{"formula": "K2TlCu2Cl6", "sg": "No. 12", "xc": "r2SCAN+U+rVV10", "copper electric field gradient (V_zz) [×10²¹ V/m²]": -3.70, "quadrupole asymmetry parameter for copper": 0.18, "magnitude of the Cu quadrupole coupling constant [MHz]": 19.7, "highest NQR transition frequency for Cu [MHz]": 9.88}
{"formula": "CrH2P3O10·2H2O", "sg": "No. 13", "xc": "r2SCAN+U+rVV10", "chromium electric field gradient (V_zz) [×10²¹ V/m²]": 0.83, "quadrupole asymmetry parameter for chromium": 0.93, "magnitude of the Cr quadrupole coupling constant [MHz]": 3.02, "highest NQR transition frequency for Cr [MHz]": 1.72}
{"formula": "Sr6Ga2N", "sg": "No. 14", "xc": "r²SCAN", "gallium electric field gradient (V_zz) [×10²¹ V/m²]": -8.14, "quadrupole asymmetry parameter for gallium": 0.16, "magnitude of the Ga quadrupole coupling constant [MHz]": 33.6, "highest NQR transition frequency for Ga [MHz]": 16.9, "nitrogen electric field gradient (V_zz) [×10²¹ V/m²]": -0.47, "quadrupole asymmetry parameter for nitrogen": 0.90}
{"formula": "Y2Fe2C3", "sg": "No. 12", "xc": "r²SCAN", "yttrium electric field gradient (V_zz) [×10²¹ V/m²]": -7.44, "quadrupole asymmetry parameter for yttrium": 0.94, "iron electric field gradient (V_zz) [×10²¹ V/m²]": 2.94, "quadrupole asymmetry parameter for iron": 0.39}
{"formula": "Ti2AlSn", "sg": "No. 119", "xc": "r²SCAN", "aluminum electric field gradient (V_zz) [×10²¹ V/m²]": 2.42, "quadrupole asymmetry parameter for aluminum": 0.00, "magnitude of the Al quadrupole coupling constant [MHz]": 8.58, "highest NQR transition frequency for Al [MHz]": 2.57, "tin electric field gradient (V_zz) [×10²¹ V/m²]": 15.2, "quadrupole asymmetry parameter for tin": 0.00}
{"formula": "Y4SnGeTe2", "sg": "No. 119", "xc": "r2SCAN+rVV10", "tin electric field gradient (V_zz) [×10²¹ V/m²]": -3.16, "quadrupole asymmetry parameter for tin": 0.00, "germanium electric field gradient (V_zz) [×10²¹ V/m²]": -4.06, "quadrupole asymmetry parameter for germanium": 0.00, "magnitude of the Ge quadrupole coupling constant [MHz]": 19.3, "highest NQR transition frequency for Ge [MHz]": 3.21}
{"formula": "Sr2N2Br", "sg": "No. 15", "xc": "r²SCAN", "strontium electric field gradient (V_zz) [×10²¹ V/m²]": 3.73, "quadrupole asymmetry parameter for strontium": 0.65, "magnitude of the Sr quadrupole coupling constant [MHz]": 27.5, "highest NQR transition frequency for Sr [MHz]": 4.42, "nitrogen electric field gradient (V_zz) [×10²¹ V/m²]": -6.97, "quadrupole asymmetry parameter for nitrogen": 0.19}
{"formula": "BiInS2", "sg": "No. 15", "xc": "r2SCAN+rVV10", "bismuth electric field gradient (V_zz) [×10²¹ V/m²]": 80.8, "quadrupole asymmetry parameter for bismuth": 0.07, "magnitude of the Bi quadrupole coupling constant [MHz]": 824, "highest NQR transition frequency for Bi [MHz]": 137, "indium electric field gradient (V_zz) [×10²¹ V/m²]": -7.43, "quadrupole asymmetry parameter for indium": 0.34}